Simulation summary

Task: estimate the r2SCAN result for triclinic Yb2Te4SO14 (P-1).
Answer: average Bader volume of Yb 12.1 Å^3, average Bader volume of Te 18.2 Å^3, average Bader volume of S 3.5 Å^3 and average Bader volume of O 14.1 Å^3

Q: What does r2SCAN give for orthorhombic CaPtGe2 (Cmcm)?
A: The average Bader volume of Ca is 13.5 Å^3, the average Bader volume of Pt is 24.8 Å^3 and the average Bader volume of Ge is 20.2 Å^3.

Q: What does r2SCAN give for trigonal ZrTi3As4 (P3m1)?
A: The average Bader volume of Zr is 14.3 Å^3, the average Bader volume of Ti is 10.4 Å^3 and the average Bader volume of As is 24.8 Å^3.

Task: estimate the r2SCAN result for monoclinic CaReO4Cl (C2/m).
Answer: average Bader volume of Ca 12.8 Å^3, average Bader volume of Re 12.1 Å^3, average Bader volume of O 18.8 Å^3 and average Bader volume of Cl 35.8 Å^3

Task: estimate the r2SCAN+U result for triclinic Na4Cu(P3O9)2·4H2O (P-1).
Answer: average Bader volume of Na 8.7 Å^3, average Bader volume of Cu 9.1 Å^3, average Bader volume of H 1.8 Å^3, average Bader volume of P 2.9 Å^3 and average Bader volume of O 16.6 Å^3

Q: What does r2SCAN+U give for Ce6OsBr10 (P-1)?
A: The average Bader volume of Ce is 23.2 Å^3, the average Bader volume of Os is 36.6 Å^3 and the average Bader volume of Br is 41.9 Å^3.

Q: What does r2SCAN give for Ba2Sr6RhAu (Fm-3m)?
A: The average Bader volume of Ba is 59.0 Å^3, the average Bader volume of Sr is 34.2 Å^3, the average Bader volume of Rh is 65.4 Å^3 and the average Bader volume of Au is 61.4 Å^3.

Task: estimate the r2SCAN result for Sr2BiPoO6 (P21/c).
Answer: average Bader volume of Sr 17.1 Å^3, average Bader volume of Bi 16.0 Å^3, average Bader volume of Po 14.7 Å^3 and average Bader volume of O 15.3 Å^3

Task: estimate the r2SCAN result for tetragonal Ca5RhPd4 (P4/mmm).
Answer: average Bader volume of Ca 13.3 Å^3, average Bader volume of Rh 28.3 Å^3 and average Bader volume of Pd 28.9 Å^3

Task: estimate the r2SCAN result for monoclinic K3Cu8Se6 (C2/m).
Answer: average Bader volume of K 21.2 Å^3, average Bader volume of Cu 13.3 Å^3 and average Bader volume of Se 29.1 Å^3

Q: What does r2SCAN give for monoclinic Ti2PdAu6 (C2/m)?
A: The average Bader volume of Ti is 10.2 Å^3, the average Bader volume of Pd is 16.5 Å^3 and the average Bader volume of Au is 19.0 Å^3.

Q: What does r2SCAN give for orthorhombic Y4ZnTe (Pnma)?
A: The average Bader volume of Y is 22.5 Å^3, the average Bader volume of Zn is 34.2 Å^3 and the average Bader volume of Te is 40.1 Å^3.

Q: What does r2SCAN give for tetragonal YTi2In4 (I4/mmm)?
A: The average Bader volume of Y is 17.7 Å^3, the average Bader volume of Ti is 14.3 Å^3 and the average Bader volume of In is 26.9 Å^3.

Task: estimate the r2SCAN result for Sr2Pd3GaSi4 (P-4m2).
Answer: average Bader volume of Sr 17.3 Å^3, average Bader volume of Pd 21.6 Å^3, average Bader volume of Ga 16.9 Å^3 and average Bader volume of Si 17.5 Å^3

Q: What does r2SCAN give for orthorhombic TaW5Mo6 (Immm)?
A: The average Bader volume of Ta is 14.5 Å^3, the average Bader volume of W is 16.8 Å^3 and the average Bader volume of Mo is 15.4 Å^3.

Q: What does r2SCAN give for Ca2IrCdN (P4/mmm)?
A: The average Bader volume of Ca is 13.4 Å^3, the average Bader volume of Ir is 27.6 Å^3, the average Bader volume of Cd is 31.4 Å^3 and the average Bader volume of N is 12.2 Å^3.

Task: estimate the r2SCAN result for monoclinic Ba3Sr6In (P2_1/m).
Answer: average Bader volume of Ba 64.3 Å^3, average Bader volume of Sr 47.9 Å^3 and average Bader volume of In 68.8 Å^3

Task: estimate the r2SCAN result for TaNb3Ga2 (Cmmm).
Answer: average Bader volume of Ta 17.7 Å^3, average Bader volume of Nb 16.4 Å^3 and average Bader volume of Ga 17.3 Å^3

Q: What does r2SCAN+rVV10 give for C11H16N2O3 (P-1)?
A: The average Bader volume of C is 8.4 Å^3, the average Bader volume of H is 6.0 Å^3, the average Bader volume of O is 15.8 Å^3 and the average Bader volume of N is 10.1 Å^3.

Task: estimate the r2SCAN result for monoclinic MgZn3Al (P2_1/m).
Answer: average Bader volume of Mg 6.7 Å^3, average Bader volume of Zn 19.6 Å^3 and average Bader volume of Al 15.8 Å^3

Task: estimate the r2SCAN result for cubic CrRh3 (Pm-3m).
Answer: average Bader volume of Cr 9.6 Å^3 and average Bader volume of Rh 14.9 Å^3

Task: estimate the r2SCAN result for cubic CaTa2O6 (Pm-3).
Answer: average Bader volume of Ca 11.9 Å^3, average Bader volume of Ta 8.9 Å^3 and average Bader volume of O 14.4 Å^3

Task: estimate the r2SCAN result for Co3Pd4 (C2/m).
Answer: average Bader volume of Co 11.1 Å^3 and average Bader volume of Pd 15.3 Å^3

Q: What does r2SCAN give for orthorhombic ZrTaB3 (Cmcm)?
A: The average Bader volume of Zr is 11.3 Å^3, the average Bader volume of Ta is 13.4 Å^3 and the average Bader volume of B is 9.5 Å^3.